DFT results

1. Y$_{3}$SnSe$_{2}$ (P$\bar{3}$m1, #164): DFT-r2SCAN intermediate principal plasma energy normalized to the largest 1, solar absorption efficiency of a flat surface 57 %, T$_{vis}$ (daylight, 200 nm thick film) 0.00 %, plasmonic quality factor −ε$_{1}$/ε$_{2}$ at 555 nm 0.00, power reflection coefficient at 555 nm 34 %, polarised reflectance contrast ΔR at 555 nm 5 points